{"formula": "RhPd14Sn", "sg": "Amm2", "xc": "r²SCAN", "magnitude of the spin contribution to the rhodium magnetic moment in the presence of SOC [μB]": 0.86, "total spin moment (SOC included) [μB per formula unit]": 4.16}
{"formula": "MnIrO4", "sg": "P21/c", "xc": "r2SCAN+U", "magnitude of the spin contribution to the manganese magnetic moment in the presence of SOC [μB]": 2.64, "magnitude of the spin contribution to the iridium magnetic moment in the presence of SOC [μB]": 0.24}
{"formula": "PuHCl4", "sg": "P-1", "xc": "r2SCAN+rVV10", "magnitude of the spin contribution to the plutonium magnetic moment in the presence of SOC [μB]": 4.53, "total spin moment (SOC included) [μB per formula unit]": 4.85}
{"formula": "FeNiPdPt", "sg": "I-4m2", "xc": "r²SCAN", "magnitude of the spin contribution to the iron magnetic moment in the presence of SOC [μB]": 3.40, "magnitude of the spin contribution to the nickel magnetic moment in the presence of SOC [μB]": 0.87, "magnitude of the spin contribution to the palladium magnetic moment in the presence of SOC [μB]": 0.36, "magnitude of the spin contribution to the platinum magnetic moment in the presence of SOC [μB]": 0.43, "total spin moment (SOC included) [μB per formula unit]": 4.85}
{"formula": "Tl3CrSb3S8", "sg": "R-3m", "xc": "r2SCAN+rVV10", "magnitude of the spin contribution to the chromium magnetic moment in the presence of SOC [μB]": 2.65, "total spin moment (SOC included) [μB per formula unit]": 2.01}
{"formula": "Na2CePaSe4", "sg": "P2/m", "xc": "r2SCAN+rVV10", "magnitude of the spin contribution to the cerium magnetic moment in the presence of SOC [μB]": 1.11, "magnitude of the spin contribution to the protactinium magnetic moment in the presence of SOC [μB]": 1.21, "total spin moment (SOC included) [μB per formula unit]": 2.91}
{"formula": "Pb2FeO2BrCl", "sg": "Cm", "xc": "r2SCAN+U+rVV10", "magnitude of the spin contribution to the iron magnetic moment in the presence of SOC [μB]": 3.29}
{"formula": "EuSnTeO6", "sg": "P312", "xc": "r²SCAN", "magnitude of the spin contribution to the europium magnetic moment in the presence of SOC [μB]": 6.56}